Simulation summary

Ni9CuGa2 [P4/mmm] was studied in r2SCAN meta-GGA, where its Ga NQCC (absolute value) equals 1.47 MHz and its max. NQR freq. (Ga) equals 0.737 MHz.
Within HSE06 hybrid DFT, MgBe2TeO6 [C2/c, no. 15] is found to have a calculated bandgap energy of 4.35 eV.
Within r2SCAN meta-GGA, NaMo3S3 [P63/m, no. 176] is found to have a real part of the dielectric function at 633 nm of 15 and an optical dielectric constant (imaginary part, 633 nm) of 4.5.
ZnSnO2 [C2/m, no. 12] was studied in r2SCAN meta-GGA, where its effective mass of electrons at an angle of 16° to the crystallographic c axis equals 0.42 m_e and its conduction-band effective mass normal to that direction equals 0.70 m_e.